Relaxed structures from a DFT study of the etch step (*NH)SiF2(CH3) + HF(g) → *NH2 + SiF3(CH3)(g) (HF breaking the last Si-N back bond) on α-cristobalite SiO2(101) with 4.9 single silanols per nm²

They can include metastable forms, forms that only their symmetry keeps from distorting, and reference structures, such as a clean host or a free molecule. Many lattices were held, and may come from another functional. Learned potentials proposed many of the starting structures, and made any amorphous part.

A slab (1 C, 3 F, 20 H, 1 N, 63 O and 33 Si atoms), relaxed in r2SCAN+rVV10 with the first 40 atoms held:
121
Lattice="12.8567 0 0 -2.0524 12.6918 0 0 0 25" pbc="T T F"
H 7.08 2.814 6
H 3.353 5.987 6
H -0.375 9.16 6
H 8.755 12.333 6
H 1.73 0.184 6.474
H 10.859 3.357 6.474
H 7.132 6.53 6.474
H 3.405 9.703 6.474
O 5.86 1.102 7.332
O 2.133 4.275 7.332
O 11.262 7.448 7.332
O 7.535 10.621 7.332
Si 6.589 2.542 7.355
Si 2.862 5.715 7.355
Si -0.866 8.888 7.355
Si 8.264 12.061 7.355
Si 2.254 0.295 7.843
O 9.267 0.518 7.774
Si 11.383 3.467 7.843
O 5.539 3.691 7.774
Si 7.656 6.64 7.843
O 1.812 6.864 7.774
Si 3.929 9.813 7.843
O 10.941 10.037 7.774
O 0 2.816 7.898
O 9.129 5.989 7.898
O 5.402 9.162 7.898
O 1.675 12.335 7.898
Si 5.232 0.017 8.345
O 2.383 1.84 8.29
Si 1.505 3.19 8.345
O 11.512 5.013 8.29
Si 10.634 6.363 8.345
O 7.785 8.186 8.29
Si 6.907 9.536 8.345
O 4.058 11.358 8.29
O 7.806 2.577 8.414
O 4.078 5.75 8.414
O 0.351 8.923 8.414
O 9.481 12.096 8.414
Si 9.108 1.72 8.849
Si 1.646 8.062 8.849
Si 10.781 11.239 8.846
O 10.408 2.677 8.866
Si 5.377 4.892 8.856
O 6.681 5.848 8.865
O 2.952 9.018 8.869
O -0.771 12.192 8.866
O 5.248 0.658 9.824
O 1.562 3.853 9.811
O 10.648 6.993 9.832
O 6.903 10.169 9.834
O 8.949 1.12 10.345
O 1.411 7.469 10.329
O 10.589 10.655 10.337
O 5.192 4.312 10.353
O 0.176 2.136 11.196
Si 4.665 0.41 11.303
Si 0.923 3.571 11.258
O 9.275 5.355 11.349
Si 10.06 6.769 11.318
Si 6.348 9.906 11.324
O 1.909 11.647 11.342
O 5.613 8.473 11.371
O -0.124 4.741 11.619
O 3.615 1.568 11.686
O 9.071 7.982 11.698
O 5.292 11.074 11.731
Si 9.511 1.343 11.848
Si 1.998 7.61 11.831
Si -1.692 10.855 11.836
Si 5.728 4.487 11.875
O 3.474 6.97 11.894
O 7.199 3.839 12.032
O -0.227 10.188 11.979
O 10.981 0.716 12.06
O 9.609 2.903 12.224
O 2.136 9.168 12.248
O -1.523 12.419 12.208
O 5.898 0.488 12.35
Si 12.527 1.089 12.328
O 5.849 6.038 12.299
O 2.089 3.591 12.375
Si 8.719 4.248 12.395
O 11.271 6.788 12.391
Si 4.958 7.385 12.388
O 7.564 10.01 12.38
Si 1.302 10.543 12.351
O 8.497 0.553 12.843
Si 3.4 2.742 12.79
O 4.705 3.691 12.846
Si -0.308 5.875 12.765
O 1.002 6.826 12.836
Si 8.866 9.139 12.812
Si 5.14 12.305 12.759
O 10.154 10.122 12.851
O -0.132 1.761 13.801
O 1.491 11.186 13.842
O 8.777 4.772 13.923
O 4.823 7.974 13.882
H 0.766 1.726 14.164
O 3.018 2.123 14.242
O -0.649 5.179 14.192
H -0.341 4.276 14.33
H 9.611 5.117 14.263
H 5.542 8.423 14.348
O 8.632 8.469 14.259
H 4.019 11.091 14.325
N 4.846 11.699 14.373
H 1.084 10.721 14.579
H 3.697 1.634 14.723
H 8.008 8.933 14.834
H 5.868 10.591 14.857
H 8.08 2.04 15.211
F 6.397 9.831 15.219
F 5.327 0.911 15.507
Si 6.691 0.096 15.71
H 9.038 0.731 15.913
C 8.078 1.249 15.966
H 7.997 1.719 16.949
F 4.361 11.871 16.97

A slab (1 C, 3 F, 20 H, 1 N, 63 O and 33 Si atoms), relaxed in r2SCAN+rVV10 with the first 40 atoms held:
121
Lattice="12.8567 0 0 -2.0524 12.6918 0 0 0 25" pbc="T T F"
H 7.08 2.814 6
H 3.353 5.987 6
H -0.375 9.16 6
H 8.755 12.333 6
H 1.73 0.184 6.474
H 10.859 3.357 6.474
H 7.132 6.53 6.474
H 3.405 9.703 6.474
O 5.86 1.102 7.332
O 2.133 4.275 7.332
O 11.262 7.448 7.332
O 7.535 10.621 7.332
Si 6.589 2.542 7.355
Si 2.862 5.715 7.355
Si -0.866 8.888 7.355
Si 8.264 12.061 7.355
Si 2.254 0.295 7.843
O 9.267 0.518 7.774
Si 11.383 3.467 7.843
O 5.539 3.691 7.774
Si 7.656 6.64 7.843
O 1.812 6.864 7.774
Si 3.929 9.813 7.843
O 10.941 10.037 7.774
O 0 2.816 7.898
O 9.129 5.989 7.898
O 5.402 9.162 7.898
O 1.675 12.335 7.898
Si 5.232 0.017 8.345
O 2.383 1.84 8.29
Si 1.505 3.19 8.345
O 11.512 5.013 8.29
Si 10.634 6.363 8.345
O 7.785 8.186 8.29
Si 6.907 9.536 8.345
O 4.058 11.358 8.29
O 7.806 2.577 8.414
O 4.078 5.75 8.414
O 0.351 8.923 8.414
O 9.481 12.096 8.414
Si 1.646 8.064 8.848
Si 10.781 11.239 8.847
Si 9.108 1.72 8.851
O 10.409 2.676 8.868
Si 5.378 4.894 8.856
O 6.683 5.846 8.866
O 2.953 9.018 8.87
O -0.771 12.192 8.867
O 5.245 0.623 9.848
O 1.548 3.835 9.82
O 10.631 6.995 9.833
O 6.96 10.179 9.819
O 8.929 1.131 10.348
O 1.404 7.478 10.331
O 10.583 10.659 10.339
O 5.18 4.342 10.361
O 0.128 2.128 11.209
O 5.567 8.452 11.224
Si 4.618 0.384 11.313
Si 0.887 3.557 11.26
O 9.28 5.318 11.326
Si 10.034 6.751 11.315
Si 6.322 9.879 11.261
O 1.793 11.656 11.335
O -0.149 4.738 11.613
O 5.255 11.06 11.592
O 3.619 1.589 11.689
O 9.024 7.947 11.708
Si 1.959 7.629 11.842
Si 9.452 1.326 11.871
Si 5.703 4.525 11.887
O 3.443 7.013 11.933
Si 11.1 10.852 11.859
O 10.926 0.709 12.089
O 7.167 3.879 12.054
O -0.3 10.176 12.054
O -1.585 12.414 12.242
Si 12.471 1.09 12.35
O 9.535 2.876 12.282
O 5.817 6.077 12.323
Si 4.946 7.435 12.334
O 2.08 9.188 12.268
O 5.813 0.378 12.419
O 2.048 3.574 12.385
Si 8.696 4.257 12.413
O 11.243 6.785 12.388
O 7.467 9.947 12.391
Si 1.232 10.555 12.377
Si 5.096 12.217 12.699
O 8.429 0.479 12.815
Si 3.382 2.761 12.788
O 4.665 3.735 12.846
Si -0.337 5.869 12.763
O 0.97 6.826 12.834
Si 8.795 9.103 12.822
O 10.053 10.125 12.839
O -0.189 1.78 13.813
O 4.891 8.188 13.77
O 8.766 4.855 13.907
O 1.458 11.216 13.856
H 4.68 10.33 14.018
H 0.698 1.719 14.196
O 3.021 2.141 14.248
O -0.67 5.171 14.188
N 4.83 11.324 14.232
H -0.404 4.252 14.31
H 9.614 5.134 14.272
H 5.674 8.36 14.313
O 8.567 8.444 14.271
H 8.211 11.913 14.515
H 1.124 10.726 14.613
H 3.953 11.674 14.627
H 3.715 1.713 14.755
H 7.986 8.944 14.868
F 6.479 9.856 15.288
C 7.872 12.001 15.553
F 7.519 0.358 15.742
Si 6.09 11.509 15.676
H 10.089 0.339 15.873
H 8.495 11.327 16.147
F 5.405 11.042 17.044

A slab (1 C, 3 F, 20 H, 1 N, 63 O and 33 Si atoms), relaxed in r2SCAN+rVV10 with the first 40 atoms held:
121
Lattice="12.8567 0 0 -2.0524 12.6918 0 0 0 25" pbc="T T F"
H 7.08 2.814 6
H 3.353 5.987 6
H -0.375 9.16 6
H 8.755 12.333 6
H 1.73 0.184 6.474
H 10.859 3.357 6.474
H 7.132 6.53 6.474
H 3.405 9.703 6.474
O 5.86 1.102 7.332
O 2.133 4.275 7.332
O 11.262 7.448 7.332
O 7.535 10.621 7.332
Si 6.589 2.542 7.355
Si 2.862 5.715 7.355
Si -0.866 8.888 7.355
Si 8.264 12.061 7.355
Si 2.254 0.295 7.843
O 9.267 0.518 7.774
Si 11.383 3.467 7.843
O 5.539 3.691 7.774
Si 7.656 6.64 7.843
O 1.812 6.864 7.774
Si 3.929 9.813 7.843
O 10.941 10.037 7.774
O 0 2.816 7.898
O 9.129 5.989 7.898
O 5.402 9.162 7.898
O 1.675 12.335 7.898
Si 5.232 0.017 8.345
O 2.383 1.84 8.29
Si 1.505 3.19 8.345
O 11.512 5.013 8.29
Si 10.634 6.363 8.345
O 7.785 8.186 8.29
Si 6.907 9.536 8.345
O 4.058 11.358 8.29
O 7.806 2.577 8.414
O 4.078 5.75 8.414
O 0.351 8.923 8.414
O 9.481 12.096 8.414
Si 9.109 1.722 8.851
O 10.41 2.677 8.866
Si 5.379 4.892 8.852
O 6.68 5.85 8.865
Si 1.65 8.062 8.852
O 2.951 9.023 8.867
Si 10.779 11.237 8.852
O -0.772 12.189 8.869
O 5.221 0.657 9.822
O 1.545 3.824 9.828
O 10.675 7.016 9.816
O 6.896 10.182 9.831
O 5.2 4.309 10.347
O 1.457 7.463 10.339
O 10.558 10.658 10.344
O 8.94 1.155 10.358
O 0.156 2.118 11.247
O 9.232 5.321 11.197
Si 4.579 0.432 11.282
Si 0.901 3.558 11.28
Si 10.008 6.742 11.253
O 5.475 8.505 11.256
Si 6.269 9.913 11.293
O 1.782 11.686 11.313
O 3.569 1.629 11.643
O -0.15 4.741 11.611
O 8.978 7.937 11.594
O 5.247 11.104 11.711
Si 9.463 1.372 11.879
Si 5.698 4.519 11.875
Si 1.946 7.652 11.872
Si 11.067 10.826 11.871
O -0.318 10.18 12.044
O 10.925 0.748 12.116
O 7.175 3.906 12.103
O 3.421 7.043 12.102
O 5.823 6.086 12.247
O 2.06 9.219 12.247
O 5.804 0.491 12.339
O 9.564 2.931 12.275
O -1.635 12.379 12.282
Si 12.478 1.089 12.388
O 2.049 3.606 12.417
Si 8.715 4.303 12.356
O 11.168 6.754 12.379
Si 4.958 7.443 12.378
O 7.45 9.93 12.395
Si 1.212 10.586 12.357
Si -0.378 5.877 12.746
Si 5.059 12.343 12.727
O 8.415 0.576 12.829
Si 3.376 2.758 12.806
O 4.664 3.741 12.837
O 0.901 6.867 12.827
Si 8.758 9.046 12.755
O 10.038 10.036 12.838
O 8.928 5.031 13.8
O 1.453 11.259 13.818
O -0.157 1.767 13.85
O 5.135 8.105 13.851
H 0.737 1.707 14.218
O 3.068 2.094 14.242
H 9.816 4.951 14.179
O -0.747 5.181 14.17
H 6.028 8.086 14.221
O 8.415 8.312 14.164
H 8.728 7.406 14.281
H 3.721 11.381 14.338
H -0.331 4.337 14.382
N 4.674 11.761 14.362
H 6.894 2.518 14.456
H 1.035 10.891 14.601
H 3.773 1.575 14.678
H 5.315 11.028 14.667
F 5.128 0.652 15.282
C 7.154 2.226 15.479
H 8.203 2.462 15.66
Si 6.763 0.435 15.761
F 6.277 12.609 15.938
H 6.523 2.836 16.133
F 4.242 12.537 17.173

A slab (1 C, 3 F, 20 H, 1 N, 63 O and 33 Si atoms), relaxed in r2SCAN+rVV10 with the first 40 atoms held:
121
Lattice="12.8567 0 0 -2.0524 12.6918 0 0 0 25" pbc="T T F"
H 7.08 2.814 6
H 3.353 5.987 6
H -0.375 9.16 6
H 8.755 12.333 6
H 1.73 0.184 6.474
H 10.859 3.357 6.474
H 7.132 6.53 6.474
H 3.405 9.703 6.474
O 5.86 1.102 7.332
O 2.133 4.275 7.332
O 11.262 7.448 7.332
O 7.535 10.621 7.332
Si 6.589 2.542 7.355
Si 2.862 5.715 7.355
Si -0.866 8.888 7.355
Si 8.264 12.061 7.355
Si 2.254 0.295 7.843
O 9.267 0.518 7.774
Si 11.383 3.467 7.843
O 5.539 3.691 7.774
Si 7.656 6.64 7.843
O 1.812 6.864 7.774
Si 3.929 9.813 7.843
O 10.941 10.037 7.774
O 0 2.816 7.898
O 9.129 5.989 7.898
O 5.402 9.162 7.898
O 1.675 12.335 7.898
Si 5.232 0.017 8.345
O 2.383 1.84 8.29
Si 1.505 3.19 8.345
O 11.512 5.013 8.29
Si 10.634 6.363 8.345
O 7.785 8.186 8.29
Si 6.907 9.536 8.345
O 4.058 11.358 8.29
O 7.806 2.577 8.414
O 4.078 5.75 8.414
O 0.351 8.923 8.414
O 9.481 12.096 8.414
Si 9.109 1.721 8.848
Si 10.777 11.238 8.849
O 10.409 2.679 8.864
Si 5.379 4.891 8.852
O 6.68 5.848 8.864
Si 1.65 8.064 8.853
O 2.952 9.021 8.866
O -0.772 12.189 8.867
O 5.245 0.632 9.84
O 1.54 3.847 9.815
O 10.668 7.018 9.816
O 6.906 10.172 9.83
O 8.943 1.144 10.347
O 5.201 4.297 10.345
O 1.449 7.484 10.348
O 10.544 10.659 10.338
O 0.163 2.128 11.225
O 9.21 5.347 11.209
Si 4.621 0.409 11.311
Si 0.892 3.574 11.261
Si 9.995 6.763 11.254
O 5.465 8.552 11.306
Si 6.26 9.963 11.294
O 1.775 11.687 11.33
O 3.61 1.626 11.646
O -0.164 4.748 11.604
O 8.976 7.963 11.597
O 5.277 11.191 11.647
Si 9.46 1.372 11.864
Si 5.698 4.529 11.87
Si 1.94 7.663 11.882
Si 11.071 10.833 11.857
O -0.322 10.17 12.006
O 10.931 0.755 12.101
O 7.169 3.911 12.124
O 3.413 7.047 12.092
O 9.574 2.942 12.229
O 5.817 6.1 12.211
O 2.047 9.223 12.294
O -1.623 12.39 12.258
O 5.791 0.441 12.425
Si 12.483 1.096 12.363
O 2.059 3.631 12.377
Si 8.715 4.303 12.352
O 11.158 6.764 12.38
Si 4.947 7.454 12.387
O 7.454 9.973 12.391
Si 1.196 10.593 12.368
Si -0.389 5.885 12.739
Si 8.753 9.083 12.749
O 8.424 0.614 12.837
Si 3.373 2.773 12.768
O 4.659 3.757 12.846
O 0.894 6.866 12.83
O 10.043 10.06 12.84
Si 5.086 12.315 12.817
O -0.148 1.78 13.825
O 8.942 4.986 13.818
O 1.343 11.282 13.836
O 5.09 8.034 13.894
H 9.857 4.965 14.139
H 0.759 1.753 14.164
O 2.99 2.131 14.208
O -0.765 5.18 14.16
H 5.988 8.175 14.219
O 8.405 8.365 14.167
H 8.733 7.468 14.305
H -0.353 4.332 14.362
N 4.899 11.749 14.396
H 3.569 1.472 14.617
H 1.021 10.801 14.602
H 4.067 11.223 14.628
H 7.544 1.948 14.744
H 6.237 3.133 14.888
H 5.698 11.396 14.902
C 6.927 2.501 15.454
F 4.778 0.66 15.824
H 7.575 3.157 16.042
Si 6.002 1.385 16.551
F 6.872 0.257 17.227
F 5.33 2.187 17.736

A slab (1 C, 3 F, 20 H, 1 N, 63 O and 33 Si atoms), relaxed in r2SCAN+rVV10 with the first 40 atoms held:
121
Lattice="12.8567 0 0 -2.0524 12.6918 0 0 0 25" pbc="T T F"
H 7.08 2.814 6
H 3.353 5.987 6
H -0.375 9.16 6
H 8.755 12.333 6
H 1.73 0.184 6.474
H 10.859 3.357 6.474
H 7.132 6.53 6.474
H 3.405 9.703 6.474
O 5.86 1.102 7.332
O 2.133 4.275 7.332
O 11.262 7.448 7.332
O 7.535 10.621 7.332
Si 6.589 2.542 7.355
Si 2.862 5.715 7.355
Si -0.866 8.888 7.355
Si 8.264 12.061 7.355
Si 2.254 0.295 7.843
O 9.267 0.518 7.774
Si 11.383 3.467 7.843
O 5.539 3.691 7.774
Si 7.656 6.64 7.843
O 1.812 6.864 7.774
Si 3.929 9.813 7.843
O 10.941 10.037 7.774
O 0 2.816 7.898
O 9.129 5.989 7.898
O 5.402 9.162 7.898
O 1.675 12.335 7.898
Si 5.232 0.017 8.345
O 2.383 1.84 8.29
Si 1.505 3.19 8.345
O 11.512 5.013 8.29
Si 10.634 6.363 8.345
O 7.785 8.186 8.29
Si 6.907 9.536 8.345
O 4.058 11.358 8.29
O 7.806 2.577 8.414
O 4.078 5.75 8.414
O 0.351 8.923 8.414
O 9.481 12.096 8.414
Si 9.108 1.719 8.849
Si 1.647 8.063 8.849
Si 10.781 11.239 8.845
O 10.408 2.677 8.866
Si 5.377 4.892 8.857
O 6.681 5.848 8.865
O 2.953 9.019 8.869
O -0.77 12.192 8.867
O 5.249 0.655 9.826
O 1.563 3.853 9.811
O 10.649 6.993 9.832
O 6.904 10.17 9.833
O 8.95 1.118 10.344
O 1.411 7.472 10.331
O 10.584 10.659 10.337
O 5.191 4.317 10.355
O 0.174 2.136 11.197
Si 4.661 0.407 11.303
Si 0.92 3.572 11.256
O 9.265 5.358 11.346
Si 10.055 6.77 11.316
Si 6.342 9.903 11.32
O 1.897 11.648 11.339
O 5.607 8.468 11.355
O -0.128 4.742 11.614
O 3.613 1.569 11.682
O 9.068 7.986 11.691
O 5.284 11.07 11.728
Si 9.506 1.345 11.85
Si 1.989 7.615 11.835
Si -1.702 10.858 11.837
Si 5.72 4.49 11.88
O 3.466 6.979 11.908
O 7.191 3.843 12.045
O -0.239 10.187 11.98
O 10.976 0.722 12.072
O 9.6 2.906 12.219
O -1.531 12.42 12.214
Si 12.524 1.093 12.333
O 5.838 6.04 12.31
O 2.125 9.173 12.255
O 5.89 0.48 12.357
O 2.085 3.595 12.376
Si 8.714 4.252 12.395
O 11.263 6.784 12.391
Si 4.954 7.393 12.387
O 7.551 10.003 12.384
Si 1.289 10.547 12.352
O 8.489 0.551 12.838
Si 3.392 2.74 12.788
O 4.696 3.69 12.847
Si -0.314 5.873 12.763
O 0.993 6.827 12.835
Si 8.858 9.137 12.81
Si 5.136 12.298 12.761
O 10.14 10.128 12.851
O -0.126 1.771 13.802
O 1.475 11.196 13.84
O 8.778 4.776 13.924
O 4.83 8.008 13.873
H 0.778 1.745 14.151
O 3.003 2.115 14.235
O -0.651 5.169 14.187
H -0.36 4.259 14.312
H 9.615 5.113 14.263
O 8.63 8.456 14.253
H 4.066 11.032 14.327
H 5.572 8.404 14.35
N 4.856 11.687 14.374
H 1.077 10.732 14.582
H 3.657 1.572 14.693
H 8.031 8.928 14.846
H 5.913 10.595 14.887
H 7.793 2.152 15.058
F 6.434 9.841 15.258
F 5.187 0.735 15.553
Si 6.646 0.089 15.698
H 8.911 0.994 15.79
C 7.9 1.403 15.848
H 7.787 1.91 16.811
F 4.488 11.882 16.996

A slab (1 C, 3 F, 20 H, 1 N, 63 O and 33 Si atoms), relaxed in r2SCAN+rVV10 with the first 40 atoms held:
121
Lattice="12.8567 0 0 -2.0524 12.6918 0 0 0 25" pbc="T T F"
H 7.08 2.814 6
H 3.353 5.987 6
H -0.375 9.16 6
H 8.755 12.333 6
H 1.73 0.184 6.474
H 10.859 3.357 6.474
H 7.132 6.53 6.474
H 3.405 9.703 6.474
O 5.86 1.102 7.332
O 2.133 4.275 7.332
O 11.262 7.448 7.332
O 7.535 10.621 7.332
Si 6.589 2.542 7.355
Si 2.862 5.715 7.355
Si -0.866 8.888 7.355
Si 8.264 12.061 7.355
Si 2.254 0.295 7.843
O 9.267 0.518 7.774
Si 11.383 3.467 7.843
O 5.539 3.691 7.774
Si 7.656 6.64 7.843
O 1.812 6.864 7.774
Si 3.929 9.813 7.843
O 10.941 10.037 7.774
O 0 2.816 7.898
O 9.129 5.989 7.898
O 5.402 9.162 7.898
O 1.675 12.335 7.898
Si 5.232 0.017 8.345
O 2.383 1.84 8.29
Si 1.505 3.19 8.345
O 11.512 5.013 8.29
Si 10.634 6.363 8.345
O 7.785 8.186 8.29
Si 6.907 9.536 8.345
O 4.058 11.358 8.29
O 7.806 2.577 8.414
O 4.078 5.75 8.414
O 0.351 8.923 8.414
O 9.481 12.096 8.414
Si 9.106 1.72 8.848
Si 5.374 4.892 8.847
O 10.407 2.676 8.868
O 6.681 5.843 8.866
Si 1.654 8.066 8.854
O 2.954 9.025 8.864
Si 10.777 11.237 8.851
O -0.773 12.188 8.867
O 5.251 0.648 9.831
O 1.53 3.836 9.821
O 10.68 6.974 9.838
O 6.946 10.181 9.824
O 8.923 1.138 10.35
O 5.138 4.306 10.33
O 10.539 10.665 10.342
O 1.492 7.498 10.356
O 0.115 2.147 11.236
Si 4.615 0.425 11.296
Si 0.882 3.577 11.272
O 9.211 5.367 11.313
Si 10.051 6.75 11.304
O 5.521 8.525 11.261
Si 6.319 9.932 11.284
O 1.772 11.706 11.3
O 3.615 1.638 11.645
O -0.149 4.769 11.623
O 9.048 7.976 11.619
O 5.335 11.162 11.647
Si 5.681 4.502 11.84
Si 9.443 1.376 11.859
Si 1.983 7.701 11.889
Si 11.089 10.849 11.854
O 7.143 3.827 11.971
O -0.3 10.196 11.971
O 10.897 0.736 12.11
O 3.463 7.097 12.123
O 5.849 6.069 12.206
O -1.63 12.411 12.247
O 9.545 2.932 12.262
O 2.086 9.264 12.292
O 5.813 0.452 12.387
Si 12.453 1.1 12.366
O 2.048 3.604 12.388
Si 8.646 4.277 12.36
O 11.207 6.746 12.43
Si 5.015 7.445 12.37
O 7.487 9.948 12.402
Si 1.21 10.619 12.364
Si 3.375 2.771 12.783
O 4.654 3.764 12.844
Si -0.312 5.891 12.791
O 0.937 6.917 12.83
Si 8.806 9.086 12.769
Si 5.06 12.277 12.781
O 8.37 0.651 12.868
O 10.075 10.084 12.86
O -0.217 1.778 13.834
O 8.749 4.937 13.842
O 1.306 11.318 13.823
O 5.265 8.082 13.851
H 8.207 1.656 14.199
H 0.684 1.785 14.191
O 3.025 2.114 14.221
O -0.443 5.204 14.246
H 6.178 8.031 14.17
O 8.447 8.367 14.186
H -0.61 4.256 14.281
H 5.188 10.568 14.32
N 4.836 11.524 14.29
H 8.897 7.537 14.387
H 3.673 1.52 14.622
H 8.565 4.314 14.558
H 1.553 10.798 14.595
F 8.066 2.253 14.925
F 5.28 0.658 15.348
Si 4.046 12.025 15.706
F 2.941 10.933 16.094
H 7.828 0.467 16.972
C 5.099 12.324 17.169
H 5.703 11.442 17.398
H 4.497 12.563 18.049

A slab (1 C, 3 F, 20 H, 1 N, 63 O and 33 Si atoms), relaxed in r2SCAN+rVV10 with the first 40 atoms held:
121
Lattice="12.8567 0 0 -2.0524 12.6918 0 0 0 25" pbc="T T F"
H 7.08 2.814 6
H 3.353 5.987 6
H -0.375 9.16 6
H 8.755 12.333 6
H 1.73 0.184 6.474
H 10.859 3.357 6.474
H 7.132 6.53 6.474
H 3.405 9.703 6.474
O 5.86 1.102 7.332
O 2.133 4.275 7.332
O 11.262 7.448 7.332
O 7.535 10.621 7.332
Si 6.589 2.542 7.355
Si 2.862 5.715 7.355
Si -0.866 8.888 7.355
Si 8.264 12.061 7.355
Si 2.254 0.295 7.843
O 9.267 0.518 7.774
Si 11.383 3.467 7.843
O 5.539 3.691 7.774
Si 7.656 6.64 7.843
O 1.812 6.864 7.774
Si 3.929 9.813 7.843
O 10.941 10.037 7.774
O 0 2.816 7.898
O 9.129 5.989 7.898
O 5.402 9.162 7.898
O 1.675 12.335 7.898
Si 5.232 0.017 8.345
O 2.383 1.84 8.29
Si 1.505 3.19 8.345
O 11.512 5.013 8.29
Si 10.634 6.363 8.345
O 7.785 8.186 8.29
Si 6.907 9.536 8.345
O 4.058 11.358 8.29
O 7.806 2.577 8.414
O 4.078 5.75 8.414
O 0.351 8.923 8.414
O 9.481 12.096 8.414
Si 9.107 1.721 8.85
O 10.409 2.675 8.866
Si 5.379 4.893 8.851
O 6.68 5.849 8.864
Si 1.652 8.066 8.856
O 2.954 9.022 8.865
Si 10.775 11.236 8.85
O -0.774 12.187 8.868
O 5.238 0.64 9.835
O 1.534 3.825 9.827
O 10.677 7.013 9.818
O 6.935 10.18 9.824
O 5.194 4.311 10.346
O 10.517 10.656 10.333
O 8.926 1.158 10.359
O 1.472 7.501 10.361
O 0.113 2.132 11.243
O 9.215 5.333 11.201
Si 4.595 0.422 11.3
Si 0.875 3.564 11.272
Si 10.001 6.75 11.252
O 5.452 8.556 11.251
Si 6.281 9.946 11.274
O 1.748 11.704 11.31
O 3.601 1.647 11.641
O -0.162 4.76 11.602
O 8.97 7.945 11.584
O 5.309 11.188 11.623
Si 9.432 1.392 11.876
Si 5.682 4.546 11.873
Si 1.938 7.697 11.903
Si 11.052 10.824 11.851
O -0.333 10.183 11.962
O 10.887 0.757 12.139
O 7.154 3.928 12.117
O 3.417 7.1 12.148
O 5.812 6.12 12.215
O 9.542 2.949 12.28
O 2.035 9.257 12.319
O -1.666 12.383 12.254
O 5.789 0.46 12.395
Si 12.45 1.09 12.379
O 2.027 3.603 12.406
Si 8.694 4.323 12.363
O 11.156 6.762 12.384
Si 4.964 7.485 12.376
O 7.444 9.938 12.397
Si 1.168 10.622 12.373
Si -0.385 5.89 12.745
Si 8.753 9.052 12.747
Si 3.369 2.779 12.783
O 4.632 3.79 12.838
O 0.891 6.882 12.831
O 10.034 10.037 12.837
Si 5.043 12.285 12.778
O 8.361 0.644 12.86
O -0.167 1.76 13.844
O 8.911 5.054 13.804
O 5.217 8.136 13.849
O 1.229 11.326 13.827
H 0.733 1.691 14.197
O 3.039 2.119 14.226
H 9.783 4.936 14.207
O -0.741 5.179 14.166
H 6.128 8.078 14.173
O 8.401 8.307 14.152
H 8.727 7.403 14.262
H 5.162 10.542 14.274
N 4.828 11.505 14.273
H 8.352 1.356 14.403
H -0.335 4.325 14.353
H 3.7 1.54 14.629
H 1.564 10.848 14.594
F 8.217 1.73 15.257
F 5.289 0.616 15.402
Si 4.029 11.954 15.705
F 2.88 10.866 15.992
H 7.823 0.2 17.109
C 5.034 12.094 17.222
H 5.564 11.157 17.415
H 4.404 12.31 18.088

A slab (1 C, 3 F, 20 H, 1 N, 63 O and 33 Si atoms), relaxed in r2SCAN+rVV10 with the first 40 atoms held:
121
Lattice="12.8567 0 0 -2.0524 12.6918 0 0 0 25" pbc="T T F"
H 7.08 2.814 6
H 3.353 5.987 6
H -0.375 9.16 6
H 8.755 12.333 6
H 1.73 0.184 6.474
H 10.859 3.357 6.474
H 7.132 6.53 6.474
H 3.405 9.703 6.474
O 5.86 1.102 7.332
O 2.133 4.275 7.332
O 11.262 7.448 7.332
O 7.535 10.621 7.332
Si 6.589 2.542 7.355
Si 2.862 5.715 7.355
Si -0.866 8.888 7.355
Si 8.264 12.061 7.355
Si 2.254 0.295 7.843
O 9.267 0.518 7.774
Si 11.383 3.467 7.843
O 5.539 3.691 7.774
Si 7.656 6.64 7.843
O 1.812 6.864 7.774
Si 3.929 9.813 7.843
O 10.941 10.037 7.774
O 0 2.816 7.898
O 9.129 5.989 7.898
O 5.402 9.162 7.898
O 1.675 12.335 7.898
Si 5.232 0.017 8.345
O 2.383 1.84 8.29
Si 1.505 3.19 8.345
O 11.512 5.013 8.29
Si 10.634 6.363 8.345
O 7.785 8.186 8.29
Si 6.907 9.536 8.345
O 4.058 11.358 8.29
O 7.806 2.577 8.414
O 4.078 5.75 8.414
O 0.351 8.923 8.414
O 9.481 12.096 8.414
Si 9.107 1.722 8.847
O 10.409 2.676 8.865
Si 5.378 4.892 8.855
O 6.681 5.847 8.866
Si 1.651 8.068 8.86
O 2.957 9.019 8.866
Si 10.774 11.237 8.853
O -0.772 12.186 8.867
O 5.279 0.621 9.842
O 1.538 3.816 9.831
O 10.661 7.007 9.822
O 6.927 10.173 9.824
O 8.911 1.149 10.341
O 10.517 10.676 10.344
O 5.186 4.317 10.355
O 1.455 7.541 10.379
O 0.103 2.113 11.229
O 9.191 5.332 11.21
O 5.481 8.476 11.224
O 1.746 11.628 11.22
Si 4.6 0.345 11.276
Si 0.877 3.536 11.273
Si 9.983 6.747 11.258
Si 6.265 9.895 11.261
O 3.583 1.558 11.595
O -0.148 4.737 11.613
O 8.965 7.946 11.605
O 5.238 11.096 11.61
Si 9.4 1.368 11.868
Si 5.655 4.506 11.896
Si 1.909 7.707 11.928
Si 11.022 10.837 11.874
O -0.36 10.197 11.997
O 10.861 0.737 12.1
O 7.136 3.913 12.137
O 3.391 7.115 12.151
O 9.526 2.93 12.257
O 5.746 6.067 12.299
O -1.686 12.392 12.299
O 5.736 0.332 12.436
Si 12.407 1.092 12.374
O 2.039 3.542 12.401
Si 8.683 4.303 12.362
O 11.146 6.736 12.383
Si 4.944 7.464 12.382
O 1.994 9.257 12.405
O 7.415 9.92 12.389
Si 1.147 10.634 12.357
Si -0.397 5.866 12.749
O 8.32 0.61 12.801
Si 3.36 2.672 12.753
O 4.622 3.684 12.835
O 0.871 6.868 12.844
Si 8.728 9.056 12.771
O 10.009 10.038 12.846
Si 5.063 12.227 12.752
O -0.251 1.818 13.822
O 8.911 5.003 13.819
O 5.173 8.181 13.83
O 1.218 11.473 13.752
H 3.233 0.957 14.167
H 0.61 1.697 14.242
O 3.084 1.914 14.167
H 9.819 4.967 14.156
O -0.76 5.141 14.162
H 6.081 8.161 14.172
O 8.359 8.299 14.163
H 4.917 10.417 14.198
H -0.429 4.243 14.294
H 8.69 7.4 14.279
N 5.018 11.432 14.281
H 1.678 11.141 14.532
H 6.896 11.421 14.656
F 7.805 11.457 14.896
H 6.034 1.689 15.001
H 7.656 1.526 15.696
Si 4.425 12.091 15.747
C 6.612 1.219 15.802
F 2.895 11.633 15.935
H 6.237 1.601 16.755
F 5.167 11.39 16.955
